First-principles data

* Zr-Sc-Ag-Ga compound ZrScAg2Ga2 in C2/m: HISS theoretical E_gap 0.00 eV
* silver cadmium lead telluride Ag2CdPbTe4 in I-42m: HSEsol theoretical E_gap 0.00 eV
* magnesium zirconium oxide Mg6ZrO8 in Fm-3m: DFT (r2SCAN) theoretical E_gap 5.32 eV
* rock-salt TaC in Fm-3m, +1.5% uniaxial strain along [111]: DFT-PBEsol theoretical E_gap 0.00 eV
* ε-Fe3N: v2-sregTM theoretical E_gap 0.00 eV
* CsCl-type MnZn: HISS theoretical E_gap 0.00 eV
* S7SeSn3Zr in R3m, with the lattice vectors of TiSn3S7Se: HSE12 theoretical E_gap 1.61 eV
* strontium gold copper silicide SrAuCuSi2 in I-4m2, uniaxial strain ε = +1.6% along [001]: hybrid DFT (HSE06) theoretical E_gap 0.00 eV
* BMgN2Na in I-4m2: TM theoretical E_gap 1.66 eV
* FrGaO2 in I-42d, -3.6% biaxial strain in the (001) plane, other dimensions held: hybrid DFT (HSE06) theoretical E_gap 5.00 eV
* barium lanthanum tantalum oxide Ba2LaTaO6 in R-3, +1.2% (10-10) biaxial strain: B1WC theoretical E_gap 4.89 eV
* CdMgSSe2Zn in Cc, uniaxial strain ε = -0.75% along [010]: DFT (r2SCAN) theoretical E_gap 2.19 eV